Crystal  Symmetry  Method  Result
Pd5Bi2  C2/m  r2SCAN  theoretical density 12.47 g/cc; energy relative to competing phases -8 meV atom⁻¹; crystal binding energy relative to isolated atoms 3.84 eV/atom; electronic density of states at the Fermi level N(E_F) 0.40 per eV per atom
Ti₂W₃N₅  Cm  r2SCANh  theoretical density 12.17 g/cc; energy relative to competing phases 39 meV atom⁻¹
SrIrF₆  R-3  r2SCAN+rVV10  theoretical density 5.43 g/cc; energy relative to competing phases 58 meV atom⁻¹; crystal binding energy relative to isolated atoms 4.52 eV/atom
AgPtO3  Cmmm  r2SCAN  theoretical density 9.67 g/cc; energy relative to competing phases -26 meV atom⁻¹; crystal binding energy relative to isolated atoms 3.88 eV/atom; electronic density of states at the Fermi level N(E_F) 0.41 per eV per atom
SiTe₄O₄F₂₀  I-4  r2SCAN+rVV10  theoretical density 3.59 g/cc; energy relative to competing phases 29 meV atom⁻¹; crystal binding energy relative to isolated atoms 3.69 eV/atom
MgInAlS₄  Pnma  r2SCAN+rVV10  theoretical density 3.34 g/cc; energy relative to competing phases -6 meV atom⁻¹; crystal binding energy relative to isolated atoms 4.16 eV/atom
Mn₂Co₆Al₇Pb  P4/nmm  r2SCAN  theoretical density 6.74 g/cc; energy relative to competing phases 68 meV atom⁻¹; crystal binding energy relative to isolated atoms 4.31 eV/atom; electronic density of states at the Fermi level N(E_F) 0.33 per eV per atom
V₅Ni₂Ge  Pmm2  r2SCAN  theoretical density 7.40 g/cc; energy relative to competing phases 65 meV atom⁻¹; crystal binding energy relative to isolated atoms 4.80 eV/atom; electronic density of states at the Fermi level N(E_F) 0.90 per eV per atom